- Ta$_{2}$Mo$_{4}$BC$_{3}$ [#38]: rev-vdW-DF2 (remark: doubtful: it includes the strain energy of another functional's geometry) energy of mixing from TaMo2B2 and TaMo2C2 in the P4/mbm structure 23.74 meV/atom